At the DFT-PBEsol level, a two-dimensional (2D) nanosheet of Ga2In6Se3S5 shows an E_mix (reference: In3GaSe4 and In3GaS4 sheets of the same type) of -1.955 meV atom⁻¹.
At the DFT-PBEsol level, a two-dimensional (2D) nanosheet of GaIn3SeS3 shows an E_mix (reference: In3GaSe4 and In3GaS4 sheets of the same type) of 0.294 meV atom⁻¹.